Simulation summary

Task: estimate the DFT (PBE) result for MnNiO2 (C2/m) (at the lattice parameters of FeNiO2).
Answer: magnetization M 0.00 μB/atom

Q: What does DFT (PBE) give for HfRhGe (P-62m) (+3% biaxial strain in the (10-10) plane)?
A: The DOS near E_F (about ±0.2 eV) is 0.585 states/eV per atom.

Q: What does DFT (PBEsol) give for SnSi3O8 (C2/m)?
A: The average Sn-site bond length (6 nearest neighbors) is 2.014 Å.

Task: estimate the DFT (PBE) result for RuRh2CoAl4 (P4mm) (biaxial ε_∥ = -0.75%, (001) plane).
Answer: DOS near E_F (about ±0.2 eV) 0.303 states/eV per atom, E_strained − E_unstrained 1.477 meV atom⁻¹ and mean biaxial stress (tension positive) -2.718 GPa

Q: What does DFT (PBE) give for Sc2Al3BN6 (P3m1)?
A: The mass density is 3.284 g cm⁻³, the mean distance to the closest neighbouring atom is 1.860 Å, the unit-cell edge length a is 3.178 Å, the lattice constant c is 15.36 Å and the average Sc-site bond length (4 nearest neighbors) is 2.036 Å.

Task: estimate the PET-OMat-S (machine-learned potential) result for ScZr2V (Pmm2).
Answer: average volume per atom 21.2 Å³ per atom

Q: What does DFT (PBE) give for GaAlN2 (P3m1) (-1.5% axial strain in the [0001] direction) (remark: without LO-TO splitting)?
A: The top zone-centre optical mode is 702 cm-1.

Task: estimate the DFT (PBE) result for TaNbP2 (Imm2) (biaxial ε_∥ = -1%, (001) plane).
Answer: unit-cell edge length a 3.298 Å, unit cell dimension b 3.313 Å, lattice constant c 11.54 Å, mass density 8.842 g cm⁻³, mean distance to the closest neighbouring atom 2.530 Å and shortest center-to-vertex distance in the Ta coordination polyhedron 2.531 Å

Task: estimate the PW91 result for TiSn3S8 (R-3m).
Answer: harmonic average of the effective mass of holes over crystal directions 0.880 m_e, polycrystalline shear modulus in the Voigt-Reuss-Hill approximation 23.12 GPa, Young's modulus (Voigt–Reuss–Hill average) 57.55 GPa, elastic modulus C11 67.15 GPa and elastic modulus C12 20.31 GPa

Q: What does DFT (PBEsol) give for Ag3Cd (P63/mmc) (+0.75% axial strain in the [0001] direction)?
A: The unit-cell edge length a is 5.790 Å, the lattice constant c is 4.789 Å, the mass density is 10.41 g cm⁻³, the mean distance to the closest neighbouring atom is 2.877 Å, the shortest center-to-vertex distance in the Cd coordination polyhedron is 2.895 Å and the maximum first-shell Cd–neighbour separation r_max is 2.928 Å.

Q: What does PET-OMat-S (machine-learned potential) give for Cd3PbSe4 (Amm2)?
A: The lowest zone-center optical phonon frequency (negative if imaginary) is 21.72 cm-1.

Q: What does DFT (PBE) give for SrCa2F6 (I4/mmm) (biaxial ε_∥ = -1%, (001) plane)?
A: The static dielectric constant ε_0 is 8.4.